Benchmark for AlBr3·6H2O (R-3c)

### Density
| source | value | notes |
|---|---|---|
| r2SCAN+rVV10 | 2.42 g/cm³ | calculated |
| experiment | 2.54 g/cm³ | - |
| experiment | 2.5 g/cm³ | 298 K |